Simulation summary

The band of the Si-O stretch of OH bonded to Si (the lower in wavenumber of 2 such; 2 modes per cell) at the reacting site after the step O-Ru(C5H5)* + HCOOH → O-Ru(O2CH)* + CpH (earlier: RuCp2 binds at O-H and loses Cp as CpH) on α-cristobalite SiO2(101) with 4.9 single silanols per nm² (1.6 nm² cell) was studied in rev-vdW-DF2 (remark: such values missed their lab check in r2SCAN+rVV10; the product may have lower forms), where its intensity-weighted band centre (harmonic) equals 887 cm-1.